Calculated properties

r2SCAN run on Ba6Ca6Mg(CO3)13 [R3, No. 146] finished: volume = 12.9 Å3/atom
r2SCAN run on Fe2Ga3 [P-3m1] finished: volume = 14.7 Å3/atom
r2SCAN run on ScAl2Si2 [P-3m1, No. 164] finished: volume = 18.4 Å3/atom
r2SCAN run on YNi3Al4O12 [Im-3, No. 204] finished: volume = 8.9 Å3/atom